DFT results

formula  space group  system  method  remark  result
Mg3La3Ir2Au  P31m, #157  -  GGA-PBEsol  -  density of states N(E) averaged over approximately E_F ± 0.4 eV 0.657 states/eV per atom
ThSi2-type YSi2  I41/amd  Sc substituting for Y, 1 in 10  M06-SX  -  density of states N(E) averaged over approximately E_F ± 0.4 eV 0.298 states/eV per atom
PtAg3  Pm-3m  Cu substituting for Pt, 1 in 8  v2-sregTM  -  density of states N(E) averaged over approximately E_F ± 0.4 eV 0.285 states/eV per atom
HfZr2Pd  P4/mmm, #123  neutral Pd_Zr center, periodic cell with 32 atoms  vdW-DF-cx  -  density of states N(E) averaged over approximately E_F ± 0.4 eV 0.908 states/eV per atom
TaSi2  P3_212, #153  Ag_Si center, 1 in every 18 substituted  r²SCAN  -  density of states N(E) averaged over approximately E_F ± 0.4 eV 0.260 states/eV per atom
Hf4SeS  P-6m2, #187  Cl_S center, 1 in every 4 substituted  HSE12s  -  density of states N(E) averaged over approximately E_F ± 0.4 eV 0.480 states/eV per atom
SnPt15Al8  Cm, #8  -  r²SCAN  -  density of states N(E) averaged over approximately E_F ± 0.4 eV 0.283 states/eV per atom
1T-VS2  P-3m1, #164  Al_V center, 11.1% Al-doped  BEEF-vdW  doubtful: it relaxed to a cell whose proportions differ from the given one's by over 8%  density of states N(E) averaged over approximately E_F ± 0.4 eV 0.541 states/eV per atom; spin polarisation near the Fermi level 31.89 %; net spin magnetisation per cell 6.026 μB; max. atomic spin moment m_s 0.826 μB
Y2Pd5Ag  I4/mmm, #139  -  HSE06  -  density of states N(E) averaged over approximately E_F ± 0.4 eV 0.139 states/eV per atom
Sc4PAsBiSb  Imma, #74  -  TASK  -  density of states N(E) averaged over approximately E_F ± 0.4 eV 0.144 states/eV per atom
Ti3Ni  Pm-3n  Hf substituting for Ti, 1 in 24  r2SCAN+SOC  -  density of states N(E) averaged over approximately E_F ± 0.4 eV 1.216 states/eV per atom
VMn2Al5  I4/mmm, #139  neutral H_i center, periodic cell with 32 atoms  r²SCAN  doubtful  density of states N(E) averaged over approximately E_F ± 0.4 eV 0.408 states/eV per atom; spin polarisation near the Fermi level -22.73 %; net spin magnetisation per cell 18.07 μB; max. atomic spin moment m_s 2.869 μB
SrZn5  P6/mmm, #191  K_Sr center, 1 in every 6 substituted  HSE06  -  density of states N(E) averaged over approximately E_F ± 0.4 eV 0.339 states/eV per atom
TaNbCN  P3m1, #156  Cl_N center (site 3 of 3), 1 in every 12 substituted  HSE06  -  density of states N(E) averaged over approximately E_F ± 0.4 eV 0.287 states/eV per atom
Hf3S2SeTe3  Cm, #8  Bi_Hf center (next to 2 S, 1 Se and 3 Te), 1 in every 9 substituted  vdW-DF  -  density of states N(E) averaged over approximately E_F ± 0.4 eV 0.205 states/eV per atom
Ag4Cu3Al  R3m, #160  Pd_Ag center (site 1 of 4), 1 in every 16 substituted  r2SCAN+SOC  -  density of states N(E) averaged over approximately E_F ± 0.4 eV 0.267 states/eV per atom
HfWSi  Pnma, #62  Ta_Hf center, 1 in every 8 substituted  r²SCAN  -  density of states N(E) averaged over approximately E_F ± 0.4 eV 0.401 states/eV per atom
HfCoSi  Pnma  neutral Co-on-Si antisite, 24-atom cell  r²SCAN  -  density of states N(E) averaged over approximately E_F ± 0.4 eV 0.682 states/eV per atom
Ti2TaW2N5  P3m1  -  MS-B86bl  -  density of states N(E) averaged over approximately E_F ± 0.4 eV 0.417 states/eV per atom
Zr3TaN2  Cmcm  neutral O interstitial, 24-atom cell  vdW-DF3-opt2  -  density of states N(E) averaged over approximately E_F ± 0.4 eV 0.463 states/eV per atom
Sc8GeAs5  I-4, #82  neutral Va_Sc center (site 2 of 2), periodic cell with 28 atoms  HSE06  -  density of states N(E) averaged over approximately E_F ± 0.4 eV 0.647 states/eV per atom
Y5SiSe5  P-1, #2  neutral Se_i center, periodic cell with 33 atoms  HISS  -  density of states N(E) averaged over approximately E_F ± 0.4 eV 0.202 states/eV per atom
Ta2WVS8  P3m1  neutral S vacancy (site 1 of 8), 36-atom cell  HSE06+D3(BJ)  -  density of states N(E) averaged over approximately E_F ± 0.4 eV 0.240 states/eV per atom; spin polarisation near the Fermi level 9.96 %; net spin magnetisation per cell 2.945 μB; max. atomic spin moment m_s 1.200 μB
Ti2RhNiSb2  R3m  P substituting for Sb (next to 3 Ni, 1 Rh and 6 Ti), 1 in 8  vdW-DF-cx  -  density of states N(E) averaged over approximately E_F ± 0.4 eV 0.767 states/eV per atom; spin polarisation near the Fermi level 17.01 %; net spin magnetisation per cell 2.244 μB; max. atomic spin moment m_s 0.851 μB